At the r2SCAN+rVV10 level, tricarbonyl(2,3-dimethylbutadiene)ruthenium adsorbed on amorphous Si₃N₄ bearing 4.3 fluorine atoms and 4.3 NH groups per square nanometer (1.16 nm² cell) (remark: one patch of a glass that a learned potential made; the slab has a lower form) shows a change in the cell's dipole moment on adsorption (positive if its positive end points outward) of -0.07 e Å, a zero-point correction to the adsorption energy of 0.02 eV and a harmonic entropy of adsorption (250 °C, 1 bar) of -191 J/(mol K).